An O atom (bonded to 2 Ga and 1 Zn; 2.52 Å from the defect) at an O vacancy holding one H (charge -1; as H on metal; the missing O was bonded to 2 Ga and 2 Zn; nearest metals Zn at 2.0 Å, Ga at 2.0 Å, Zn at 2.0 Å, Ga at 2.4 Å and Zn at 3.3 Å) in amorphous InGaZnO$_4$ (a-InGaZnO$_4$) was studied in LAK on r2SCAN geometries (remark: such values missed their lab check; a learned potential made the glass; metals trap two of the electrons, and in HSE06 such forms are almost never as stable as charge +1), where its quadrupole coupling C_Q of ¹⁷O equals 3.30 MHz.